Calculated properties

r2SCAN on r2SCAN+rVV10 geometries run on Mo(110)-(2×1) with 0.5 ML of O in threefold hollow sites, C atom (in C12H27HfO3; bonded to O and 3 C; one of 3 alike) of reacted Hf(OtBu)4 (split into C12H27HfO3 (on O) and C4H9O (on Mo)), coverage 0.55 × 10¹⁴ cm⁻² (remark: other products may be lower) finished: net Bader charge of the carbon atom in the ground state = 0.58 e, C Bader charge (core-hole state, incl. hole charge) = -0.50 e, gain in QTAIM electron population of the adsorbate due to the core hole (exaggerates the charge transfer) = 0.31, full span of initial-state C 1s XPS shifts within the set of like atoms (highest − lowest) = 0.29 eV
HSE run on monoclinic ZrO2 (space group P21/c), F on O's site next to Sr on Zr's site, charge 0, spin 1/2, on the O site with 3 Zr at a mean 2.09 Å, about C1 symmetry, nucleus: F with 2 Zr at 2.09 to 2.23 Å and 1 Sr at 2.30 Å, part of the defect, 3.1 Å from the atom with the most spin (remark: this charge is never the stable one; in a test radical the isotropic part was over 25% off the all-electron value) finished: ¹⁹F isotropic hyperfine interaction A_iso = -0.76 MHz, ¹⁹F axial hyperfine parameter (A∥ − a_iso)/2 = 1.73 MHz